According to DFT-r2SCAN, Ag3Ni5 in Pmm2 has a ΔHf of 0.3 eV/atom.
At the DFT-PBEsol level, Bi2GeLa in P4/mmm shows a shear modulus (VRH average) of 27.24 GPa, a modulus of elasticity (Hill average) of 71.37 GPa, a C11 of 91.12 GPa, a C12 of 52.89 GPa, a C13 of 48.63 GPa and a C33 of 82.64 GPa.